| Compound | Case | Theory | Remark | HOMO offset relative to the polar orthorhombic Pca2_1 phase, with levels aligned at the anions [eV] | Anion-aligned conduction band edge, with the polar Pca21 phase's conduction band edge as zero [eV] |
|---|---|---|---|---|---|
| antipolar Hf0.5Zr0.5O2 (orthorhombic, Pbca, No. 61) with cation-site occupancies of 6.25% La and 3.12% Ce and a compensating O-site vacancy fraction of 1.56% | relaxed lattice parameters and positions (zero stress), one Zr15Hf14La2CeO63 SQS, no configurational averaging | HSE06 on r2SCAN+rVV10 geometries | not checked against measurements | -0.08 | -0.02 |
| P42/nmc tetragonal ZrO2 containing 6.25% magnesium and 12.5% niobium on the metal sites | relaxed lattice parameters and positions (zero stress), one Zr26Nb4Mg2O64 SQS, no configurational averaging | HSE06 on r2SCAN+rVV10 geometries | not checked against measurements | -0.20 | -0.14 |
| P42/nmc tetragonal Hf0.5Zr0.5O2 containing 12.5% aluminum and 6.25% tungsten on the metal sites | relaxed lattice parameters and positions (zero stress), one Hf13Zr13Al4W2O64 SQS, no configurational averaging | HSE06 on r2SCAN+rVV10 geometries | not checked against measurements; the tetragonal cell is distorted, and is tetragonal only on average | -0.17 | 0.36 |
| non-polar Pbcn phase of HfO2 with 12.5% of the cations replaced by Y and 6.25% by W | relaxed lattice parameters and positions (zero stress), one Hf26Y4W2O64 SQS, no configurational averaging | HSE06 on r2SCAN+rVV10 geometries | not checked against measurements | -0.25 | 0.26 |